Simulation summary

When CdBeS2 in Pna21 is calculated with r2SCAN shifted to the HSE06 gap, the refractive index at 589 nm for light polarized along a is 2.34, the RI at 589 nm (along b) is 2.40 and the refractive index for 589 nm light polarised parallel to the c-axis is 2.39.